Simulation summary

## Ca₄BiTe₂Br (space group I4/mmm, No. 139), (1 0 0) slab, slab thickness = 9.4 Å
HSE06 results
ionization energy: 4.2 eV

## CaMg5P4 (space group P-3m1), (11-20) surface, 4.2 Å film
LDA results
ionization energy: 4.7 eV

## TiMnO4 (space group I-4m2), (100) surface, 5.6 Å film
HSE06 results
ionization energy: 7.4 eV

## SrZnOTe (space group P63mc), (11-20) surface, 4.2 Å film
r²SCAN results
ionization energy: 5.1 eV

## magnesium tantalum nitride (Mg₂TaN₃) (space group C2/c, No. 15), (1 1 0) slab, slab thickness = 9.9 Å
HSEsol results
ionization energy: 5.0 eV

## magnesium zinc oxide (MgZn₃O₄) (space group I4/mmm, No. 139), (1 0 0) slab, slab thickness = 6.4 Å
HISS results
ionization energy: 6.0 eV

## Pb₄S₃Se (space group P2₁/m, No. 11), (0 1 0) slab, slab thickness = 4.2 Å
HISS+SOC results
ionization energy: 5.5 eV

## TlCdFBr₂ (space group P2₁/m, No. 11), 2D sheet, 1 ML
r2SCAN+rVV10 results
ionization energy: 6.9 eV

## BaTiS4 (space group C2/c), (001) surface, 8.3 Å film
r²SCAN results
ionization energy: 5.4 eV

## Ba4PI5 (space group C2/m), (100) surface, 10.1 Å film
r2SCAN+rVV10 results
ionization energy: 4.9 eV

## Li₄CuNBr₂ (space group Immm, No. 71), (1 0 0) slab, slab thickness = 7.3 Å
WC results
ionization energy: 3.4 eV

## ZnAlPS (space group R3m, No. 160), (11-20) slab, slab thickness = 5.7 Å
r2SCAN+D3(BJ)-ATM results
ionization energy: 5.9 eV